| Formula | Symmetry | Case | Theory | Remark | Result |
|---|---|---|---|---|---|
| 4H-silicon carbide | P6_3mc | Cl–Be defect pair (Cl_C–Be_Si), C_h–Si_k site pair, total magnetization 1 μ_B (q = 0) and 0 μ_B (q = -1) | DD-r2SCAN | depends on the cell's size; such values missed their lab check | vertical photoionization energy (electron release from charge -1) 1.06 eV; vertical emission energy if radiative (hole capture at charge -1) 2.44 eV; vertical photoionization energy (hole release from charge 0) 3.48 eV |
| HZO | Pc | Fe substituting for Hf (Fe_Hf), μ_tot(q = +2) = 4 μB, μ_tot(q = +1) = 5 μB, q = +2 in a metastable atomic configuration | HISS | the same atoms are lower as another defect; may be a broken-symmetry spin state; the spin is unsure; the host also self-traps holes; such values missed their lab check | vertical photoionization energy (hole release from charge +2) 2.29 eV |
| monoclinic hafnium oxide | P2_1/c | Lu–Lu defect pair (Lu_Hf–Lu_Hf), total spin moment of 1 μB in the +1 charge state and 0 μB in the 0 charge state | DD-r2SCAN | the host also self-traps holes; such values missed their lab check | vertical photoionization energy (hole release from charge +1) 2.33 eV |